Simulation summary

formula  space group  system  theory  remark  result  expt.
Nb6Mn6ZnGaSi4  C2/m, no. 12  -  r2SCAN  -  bulk modulus 160 GPa  -
(201)-oriented Ge2SeS surface  P21/m, no. 11  -  r2SCAN+rVV10  -  surface energy 0.33 J/m2  -
zinc monoantimonide (ZnSb)  P63/mmc, no. 194  -  r2SCAN+rVV10  -  net magnetic moment 0.00 μB/atom  -
Sr3PbS (strontium lead sulfide)  Cmcm, no. 63  -  r2SCAN  -  volume 35.6 Å³/atom  -
vanadium(V) oxide (V2O5)  Cc, no. 9  (110) surface plane  r2SCAN  -  surface energy 0.43 J/m2  -
Ti2AuZnSb3 (titanium gold zinc antimonide)  P42/mmc, no. 131  -  r2SCAN+rVV10  the magnetic order is undecided  largest atomic moment 0.19 μB; magnetisation 0.01 T; size of the spin polarisation at Fermi level 1 %; lead of parallel spins over the best other order -1 meV per magnetic atom  -
CaCuMgVSe4  P-1, no. 2  -  r2SCAN  the magnetic order is undecided  largest atomic moment 2.07 μB; magnetisation 0.05 T; size of the spin polarisation at Fermi level 20 %; lead of parallel spins over the best other order -15 meV per magnetic atom  -
LiBeSc5V2N8  P2/m, no. 10  -  r2SCAN  -  bulk modulus 204 GPa  -
Rh2Si3S3  R-3  -  r2SCAN  -  bulk modulus 133 GPa  -
Cu2Be2O5 (copper beryllium oxide)  P1, no. 1  -  r2SCAN  -  largest atomic moment 0.60 μB  -
manganese(II) orthosilicate (Mn2SiO4)  R-3, no. 148  -  r2SCAN+U  -  largest atomic moment 4.05 μB; magnetisation 0.00 T; lead of parallel spins over the best other order -74 meV per magnetic atom  Mn2SiO4 (orthorhombic, Pnma): ordered moment 5 μB (for Mn, 4.2 K)
CoMoN2 (cobalt molybdenum nitride)  P63/mmc, no. 194  (10-14) surface plane, spin-paired calculation  PBEsol  -  work function 4.55 eV  -